Compound; Space group; Method; Shear modulus [GPa]; Young's modulus [GPa]
monoclinic CsHf6O2N7; No. 12; r²SCAN+rVV10; 37; 97